First-principles data

compound & functional & remark & result \\
\hline
Si(3+)→O→Si(4+) diffusion step of P (thick Si(001)/SiO2 interface, model D, across site 22, θ(Si-O-Si) = 152°, ε = +2.0%) & PET-MAD (a learned potential) & - & formation energy (reference: atom in c-Si) 3.04 eV; energy difference for the hop (final minus initial) 0.0271 eV \\
phosphorus impurity in a cavity of the amorphous Ti0.50(Si,Ge)0.50 overlayer at its contact with the Si0.5Ge0.5 substrate (site 2, neighbouring 2 Ti, 3 Ge and 1 Si, sample 17) & PET-MAD (a learned potential, unrelaxed) & - & E_seg (bulk → site) 1.39 eV \\
B for Si in plane 4 (site 2, with 4 Si as neighbours) at a contact of amorphous Ti0.50Si0.50 on Si, sample 20 & r²SCAN & - & dopant-induced volume change -10.4 Å^3; residual ΔE after dopant removal 0.00076 eV; magnitude of the residual volume change ΔV_res after dopant removal 0.40 Å^3 \\
Σ17(410) grain boundary in Ir with Cl at both interstitial site 1 and the loose substitutional site & PET-MAD (a learned potential) & - & segregation energy normalised per defect -1.97 eV; grain boundary excess volume 1.66 Å \\
F-doped W Σ13(510) GB (interstitial site 1) & PET-MAD (a learned potential) & - & segregation energy normalised per defect -3.30 eV; grain boundary excess volume 0.481 Å \\
Σ11(113) rhodium grain boundary co-doped with interstitial boron (site 1) and interstitial hydrogen (site 2) & r2SCAN (our DFT code, on a learned potential's structure, mesh ang: 32) & - & segregation energy normalised per defect -0.374 eV; GB energy -0.508 J m⁻² \\
O* on strained Al(111) (ε = -4.9%) & HSE06 (our DFT code) & - & O chemisorption energy at 1/4 ML -4.18 eV; E_ads(O) from 1/4 to 1/2 ML -4.35 eV; O adsorption energy (θ = 1/2 → 1 ML) -4.40 eV; work function change at 1/4 ML 0.39 eV \\
(100) twist boundary (Σ5) of copper & PET-MAD (a learned potential) & - & GB energy 0.82 J m⁻²; grain boundary excess volume 0.289 Å \\
Σ11(113) grain boundary in Ir with F for its roomy atom and B for its tight atom, in a 2-fold cell & PET-MAD (a learned potential) & - & segregation energy normalised per defect -0.397 eV; GB energy -0.0662 J m⁻²; grain boundary excess volume 1.25 Å \\
O2 on O(3/4 ML)/Rh(1 ML)/Ir(111) & PET-MAD (a learned potential) & - & activation barrier for dissociation of O2 0.00 eV; energy of dissociative adsorption of O2 -2.73 eV \\
B hopping along Si³⁺-O-Si⁴⁺ at a Si(110)/SiO2 interface, model E (across 2: Si-O-Si 121°) with charge +1 & PET-MAD (a learned potential) & - & E_f (relative to the atom in c-Si and the same-charge host) 3.15 eV; energy difference for the hop (final minus initial) -0.0912 eV \\
As-on-Si substitution with 6 Ti and 2 Si neighbours in the film of the a-Ti0.50Si0.50-on-Si contact (site 13, sample 6) & r²SCAN & - & dopant-induced volume change 1.34 Å^3; residual ΔE after dopant removal 0.0011 eV; magnitude of the residual volume change ΔV_res after dopant removal 0.17 Å^3 \\
P-on-Si substitution with 7 Ni and 2 Si neighbours in the film of the a-Ni0.50Si0.50-on-Si contact (site 10, sample 3) & r²SCAN & - & dopant-induced volume change 0.317 Å^3; residual ΔE after dopant removal 0.00091 eV; magnitude of the residual volume change ΔV_res after dopant removal 0.12 Å^3 \\
CF2 leaving F(HO)(H3C)Si-CF3 & MP2 (PySCF, basis: jun-cc-pV(Q+d)Z) & - & activation energy Ea 1.334 eV; ΔE 0.554 eV \\
oxygen on Pd(111), after 30 L of O2 at 200 K & kinetic Monte Carlo on PET-MAD (a learned potential) & - & θO 0.61 ML \\
(10-12) GB in ruthenium decorated with C in void 2, in a supercell 2 times the size of the base cell & r2SCAN (CP2K, on a learned potential's structure, mesh ang: 28, transmission mesh ang: 130) & - & RA product 0.5361 fΩ m² \\
Si migration along the Si⁰–Si²⁺–O path at the Si(001)/SiO2 interface under -7.0% strain (model A, entry 7, Si–Si = 2.40 Å, ∠Si–O–Si = 136°) & r2SCAN (CP2K, on a learned potential's structure) & - & formation energy (reference: atom in c-Si) 4.06 eV; E_mig 0.508 eV \\
P_Si at the a-Ti0.50Si0.50/Si contact (plane 5, site 1, 4 Si neighbours, sample 17) & HSE06+SOC & - & E_seg (bulk → site) -0.498 eV; change in electron Schottky barrier height -1.01 eV \\
S migration along the Si⁰-Si²⁺-O path at the Si(001)/SiO2 interface under -1.5% strain (model B, entry 55, Si-Si bond length 2.36 Å, Si-O-Si bond angle 153°) & r2SCAN (CP2K, relaxed, arrangements: 3, mesh: 4) & - & energy difference for the hop (final minus initial) 2.27 eV; E_mig 3.07 eV \\
chemisorbed O on 1 ML of Co on Cu-covered Ni(111) & BEEF-vdW (Quantum ESPRESSO) & may be unconverged & work function change at 1/4 ML 0.63 eV \\
Σ17(410) grain boundary in Cu with substitutional S at both the loose site and the tight site & PET-MAD (a learned potential, grain ang: 18, relaxed ang: 12) & - & segregation energy normalised per defect -0.811 eV; grain boundary excess volume 1.44 Å \\
O* on strained Ag(111) (ε = +6.5%) & the mean of r2SCAN and BEEF-vdW & - & O chemisorption energy at 1/4 ML -0.73 eV; work function change at 1/4 ML 1.03 eV; ΔE_swap of the top two layers with O adsorbed 0.00 eV atom⁻¹ \\
O2 on Os_ML/Co(0001) (ε = +10%, θO = 3/4 ML) & the mean of r2SCAN and BEEF-vdW & - & activation barrier for dissociation of O2 0.78 eV; energy of dissociative adsorption of O2 -2.87 eV; φ of the starting surface before O2 is added 6.21 eV \\
Σ3(111) GB in Rh with S segregated to one large-volume and one small-volume substitutional site per 2-fold supercell & LDA (CP2K, unrelaxed, minimal basis) & - & RA product 0.4683 fΩ m² \\
Cu Σ3(111) grain boundary with O at interstitial site 3 and a vacancy at the loose site (3-fold supercell) & PET-MAD (a learned potential) & - & segregation energy normalised per defect -0.453 eV; GB energy 0.291 J m⁻²; grain boundary excess volume 1.19 Å \\
B-decorated Σ11(113) Mo GB (interstitial positions 1 and 2 occupied) & PET-MAD (a learned potential) & - & segregation energy normalised per defect -2.42 eV; GB energy -0.581 J m⁻²; grain boundary excess volume 0.460 Å \\
O2 on O-precovered 1 ML Re/V(110) (3/4 ML O, -2.5% strain) & BEEF-vdW (Quantum ESPRESSO) & may be unconverged & φ of the starting surface before O2 is added 6.65 eV \\
Sb migration along the Si⁰-Si¹⁺-O path at the Si(111)/SiO2 interface (model A, entry 40: Si-Si bond length 2.33 Å, Si-O-Si bond angle 140°) & PET-MAD (a learned potential) & - & formation energy (reference: atom in c-Si) 3.04 eV; energy difference for the hop (final minus initial) -0.500 eV \\
Σ7(123) grain boundary in Mo with S in hole 1 and S for its roomy atom & r²SCAN & - & segregation energy normalised per defect -2.07 eV; GB energy -1.54 J m⁻²; grain boundary excess volume 1.78 Å; RA product 1.660 fΩ m² \\
Ir Σ11(113) GB + O (interstitial, site 1) & LDA (SIESTA, on a learned potential's structure, single-ζ) & - & RA product 0.7792 fΩ m² \\
Mo Σ17(410) GB (configuration 2) with C interstitials in positions 1 and 2 and O substituting for Mo at the compressed site & PET-MAD (a learned potential) & - & segregation energy normalised per defect -2.07 eV; GB energy -0.355 J m⁻²; grain boundary excess volume 0.499 Å \\
In_Si in the film at the a-Ti0.50Si0.50/Si interface (wide sample 10, site 10, coordination: 4 Ti, 3 Si) & a tunnelling model on r2SCAN (our DFT code, unrelaxed) & - & log10(contact resistivity in ohm-cm²) -8.94 \\